transition-state theory on HSE06-D3(BJ)//r2SCAN+rVV10 run on amorphous SiO2 with 4.1 OH per nm², (cyclopentadienyl)tris(dimethylamido)hafnium adsorbed on a full inhibitor layer of bis(dimethylamino)dimethylsilane (bound by SiMe2(NMe2)2 + H* → SiC4H12N* + C2H7N; 2.1 per nm²), less one molecule per cell,, 1.45 nm² cell (remark: not checked against measurements; one patch of a glass that a learned potential made; the reference layer relaxed to a lower form; the slab has a lower form; with estimated vibrations) finished: Arrhenius activation energy of molecular desorption (250 °C) = 0.84 eV, log10 of the rate constant of molecular desorption in s⁻¹ (150 °C) = 9.1, log10 of the rate constant of molecular desorption in s⁻¹ (250 °C) = 11.0, log10 of the rate constant of molecular desorption in s⁻¹ (350 °C) = 12.3
transition-state theory on rev-vdW-DF2//r2SCAN+rVV10 run on Ru(0001) (clean surface), H2 adsorbed on a full inhibitor layer of acetylacetone (enol) (bound by Hacac → C5H7O2* + ½ H2; 2.5 per nm²), 1.57 nm² supercell (remark: r2SCAN+rVV10 missed its lab check on layers' densities and losses; the adsorbed molecule has a nearly broken bond) finished: Arrhenius activation energy of molecular desorption (250 °C) = 0.24 eV, log10 of the rate constant of molecular desorption in s⁻¹ (150 °C) = 12.2, log10 of the rate constant of molecular desorption in s⁻¹ (250 °C) = 12.8
transition-state theory on HSE06-D3(BJ)//r2SCAN+rVV10 run on NH2/NH-terminated amorphous Si3N4 (4.3 NH2/nm², 4.3 NH/nm²), HfCl4 adsorbed on a full inhibitor layer of pivalic acid (bound by tBuCOOH + NH2* → C5H9O2* + NH3; 3.4 per nm²), less one molecule per cell,, 1.16 nm² supercell (remark: not checked against measurements; one patch of a glass that a learned potential made; the slab has a lower form; with estimated vibrations) finished: Arrhenius activation energy of molecular desorption (250 °C) = 1.48 eV, log10 of the rate constant of molecular desorption in s⁻¹ (150 °C) = 1.2, log10 of the rate constant of molecular desorption in s⁻¹ (250 °C) = 4.6, log10 of the rate constant of molecular desorption in s⁻¹ (350 °C) = 6.9
transition-state theory on ωB97M-V//r2SCAN+rVV10 run on amorphous Al2O3 with 7.2 OH/nm², Mo(CO)6 adsorbed on a full inhibitor layer of butanoic acid (bound by nPrCOOH + OH* → C4H7O2* + H2O; 4.5 per nm²), less one molecule per cell,, 1.11 nm² supercell (remark: not checked against measurements; one patch of a glass that a learned potential made; the reference layer relaxed to a lower form; the slab has a lower form; with estimated vibrations) finished: Arrhenius activation energy of molecular desorption (250 °C) = 0.86 eV, log10 of the rate constant of molecular desorption in s⁻¹ (150 °C) = 6.1, log10 of the rate constant of molecular desorption in s⁻¹ (250 °C) = 8.1, log10 of the rate constant of molecular desorption in s⁻¹ (350 °C) = 9.4
transition-state theory on r2SCAN+rVV10 run on W(110) (clean surface), Mo(C6H6)2 adsorbed on a full inhibitor layer of bis(dimethylamino)dimethylsilane (bound by SiMe2(NMe2)2 → SiC4H12N* + C2H6N*; 1.3 per nm²), 1.48 nm² supercell (remark: not checked against measurements; a structure isn't fully relaxed; with estimated vibrations) finished: Arrhenius activation energy of molecular desorption (250 °C) = 0.52 eV, log10 of the prefactor of molecular desorption in s⁻¹ (250 °C) = 16.4, log10 of the rate constant of molecular desorption in s⁻¹ (150 °C) = 10.2, log10 of the rate constant of molecular desorption in s⁻¹ (250 °C) = 11.4, log10 of the rate constant of molecular desorption in s⁻¹ (350 °C) = 12.2